Computed values

Cd4Mg3Se2Te5 [P1], mercury-for-cadmium substitution (site 1 of 4), substitution level 1/8
functional: AM05
remark: doubtful: it includes the strain energy of another functional's geometry
substitution energy: 0.23 eV

BiI6InNa2 [R3], silicon-for-bismuth substitution, substitution level 1/4
functional: PET-OMat-S (machine-learned potential)
substitution energy: 1.51 eV

Fe5Al8 [I-43m], Zn substituting for Al (11-fold site), 1 in 16
functional: MACE-MPA-0 (machine-learned potential)
substitution energy: 0.37 eV

chalcopyrite CuInTe2, scandium-for-copper substitution, substitution level 1/8
functional: PET-OMat-S+D3(BJ) (machine-learned potential)
substitution energy: -0.75 eV

InMn2O6Ta [R3], sulfur-for-oxygen substitution (site 1 of 2), substitution level 1/24
functional: DFT-PBEsol
substitution energy: 3.10 eV

O2Ru [P42/mnm], nitrogen-for-oxygen substitution, substitution level 1/16
functional: DFT-PBEsol
substitution energy: 2.26 eV

Mg2Rh [I4/mcm], silver-for-magnesium substitution, substitution level 1/16
functional: DFT-r2SCAN
substitution energy: 1.01 eV

SbTe5 [P2/m], indium-for-antimony substitution, substitution level 1/4
functional: MS-B86bl
remark: doubtful: it includes the strain energy of another functional's geometry
substitution energy: -0.45 eV

AuIr2Zn3 [C2/m], gallium-for-zinc substitution (8-fold site), substitution level 1/12
functional: PET-OMat-S (machine-learned potential)
substitution energy: -0.29 eV

LuB2C [Pbam], N substituting for C, 1 in 8
functional: MS1
remark: doubtful: it includes the strain energy of another functional's geometry
substitution energy: -0.63 eV

CaNb3O6 [Immm], Se substituting for O (site 3 of 3), 1 in 24
functional: mBEEF
remark: doubtful: it includes the strain energy of another functional's geometry
substitution energy: 5.25 eV

Zr6AuSn [Pm-3], Cd substituting for Sn, 1 in 4
functional: r²SCAN+D3(BJ)
substitution energy: 1.39 eV

CS2V2 [R-3m], selenium-for-sulfur substitution, substitution level 1/14
functional: vdW-DF3-opt1
remark: doubtful: it includes the strain energy of another functional's geometry
substitution energy: 0.48 eV

BCuSe2 [Pna21], tellurium-for-selenium substitution (site 1 of 2), substitution level 1/16
functional: DFT-HSE06
remark: doubtful: it includes the strain energy of another functional's geometry
substitution energy: 0.81 eV

B20 PtAl [P213], Cr substituting for Al, 1 in 16
functional: PET-OMat-S (machine-learned potential)
substitution energy: 2.14 eV

Zr6PdSn2 [P31m], Sb substituting for Sn, 1 in 6
functional: PET-OMat-S (machine-learned potential)
substitution energy: -0.53 eV

Ba2Bi3Pd4Sr [C222], lead-for-bismuth substitution (5-fold site), substitution level 1/9
functional: rev-vdW-DF2
remark: doubtful: it includes the strain energy of another functional's geometry
substitution energy: 0.36 eV

rhombohedral Sb [R-3m], Ni substituting for Sb, 1 in 32
functional: PET-OMat-S (machine-learned potential)
substitution energy: 1.00 eV

CNi3 [R-3c], nitrogen-for-carbon substitution, substitution level 1/8
functional: DFT-HSE06
substitution energy: -0.08 eV

1T-S2Ti, antimony-for-sulfur substitution, substitution level 1/18
functional: HSE06+D3(BJ)
substitution energy: 2.65 eV

delafossite CoO2Pt, nickel-for-cobalt substitution, substitution level 1/7
functional: DFT-r2SCAN
substitution energy: 0.65 eV

MnP-type PtSi, scandium-for-platinum substitution, substitution level 1/16
functional: rev-vdW-DF2
remark: doubtful: it includes the strain energy of another functional's geometry
substitution energy: 0.39 eV

In2S2Te [I41md], O substituting for S, 1 in 12
functional: DFT-HSE06
substitution energy: -1.03 eV

As2CaCu2 [Cmme], silver-for-copper substitution (5-fold site), substitution level 1/12
functional: DFT-PBEsol
substitution energy: 0.55 eV